First-principles data

We ran r²SCAN on Sr3Rh8B6 [No. 69] (r²SCAN geometry, a < b < c setting) and found that its product ρλ of resistivity and mean free path (constant mean free path, along a) is 20.9 ×10⁻¹⁶ Ω m², its product ρλ of resistivity and mean free path (constant mean free path, along b) is 23.9 ×10⁻¹⁶ Ω m², its product ρλ of resistivity and mean free path (constant mean free path, along c) is 21.4 ×10⁻¹⁶ Ω m² and its product ρλ of resistivity and mean free path (constant mean free path, from the conductivity's mean over directions) is 22.0 ×10⁻¹⁶ Ω m². We ran r²SCAN on a Zn atom (bonded to 4 O; 3.95 Å from the defect) at an O vacancy holding two H (charge 0; as two H on metals; the missing O was bonded to 2 Ga and 1 Zn; nearest metals Ga at 1.8 Å, Zn at 2.0 Å, Zn at 2.5 Å, Zn at 2.6 Å and Zn at 3.5 Å) in a-GaZnO (Ga:Zn = 1:2) (remark: such values missed their lab check; a learned potential made the glass; includes a lasting rearrangement of the glass) and found that its quadrupole coupling C_Q of ⁶⁷Zn is 19.4 MHz and its field-gradient asymmetry η is 0.53.